First-principles data

We ran r²SCAN+rVV10 on HF-adsorbed MgO(100) (surface density 17.0 HF nm⁻², no preadsorbed species) (simulation cell with a 1.41 nm² cross-section parallel to the surface) (remark: a rebuilt layer, which a real surface needn't reach; from a provisional projection) and found that its pre-modification ⟨ICOHP(Mg–O)⟩ over unbroken backbonds of outward-displaced surface Mg coordinated by 3 added F is -1.41 eV and its ⟨ICOHP⟩ of intact Mg–O back bonds after modification (lifted surface Mg carrying 3 added F) is -1.43 eV.
We ran r²SCAN+rVV10 on α-cristobalite SiO<sub>2</sub>(101) with 4.9 single silanols per nm², after replacing 3.7 OH per nm² by Cl (simulation cell with a 1.63 nm² cross-section parallel to the surface) (remark: from a provisional projection) and found that its avg. ICOHP (Si–O back bonds, intact), before modification, surface Si binding 1 added Cl is -8.98 eV and its mean ICOHP per intact Si–O back bond in the modified surface, surface Si carrying 1 added Cl is -8.88 eV.